{"compound": "bare TiN(100)", "system": "dicarbonyl(cyclopentadienyl)(ethyl)ruthenium adsorbed on a full inhibitor layer of butanethiol (bound by BuSH → C4H9S* + ½ H2; 5.6 per nm²), 1.78 nm² cell", "method": "optB88-vdW//r2SCAN+rVV10", "remark": "not checked against measurements; its electronic state is in doubt; the reference layer relaxed to a lower form", "adsorption energy for molecular (undissociated) adsorption, negative if favorable [eV]": -0.51}
{"compound": "HfO2(-111) (monoclinic, hydroxylated, terminal OH 2.3/nm², bridging OH 2.3/nm²)", "system": "(cyclopentadienyl)tris(dimethylamido)hafnium adsorbed, 1.31 nm² periodic slab model", "method": "ωB97M-V//r2SCAN+rVV10", "remark": "not checked against measurements", "adsorption energy for molecular (undissociated) adsorption, negative if favorable [eV]": -1.64}